Calculated properties

## SrPt2CuSi2 in P-3m1
r²SCAN results
shortest Pt–Si distance: 2.40 Å
shortest Pt–Cu distance: 2.72 Å
shortest Sr–Si distance: 3.36 Å